DFT results

At the r2SCAN+rVV10//rev-vdW-DF2 level, the reaction dmbd* → CH3C(CH)C(CH2)CH3* + H* on Ru(10-11) (dmbd: 2,3-dimethylbutadiene) (remark: not checked against measurements) shows a Δ$_r$E for separately adsorbed species of -0.56 eV.